According to optB88-vdW//rev-vdW-DF2, the reaction CH2CH* → CH2* + CH* on Al/Sc-terminated Al3Sc(111) (remark: the same calculation in rev-vdW-DF2 missed its lab check) has an intrinsic activation energy of the surface step, from the adsorbed reactant of 0.93 eV.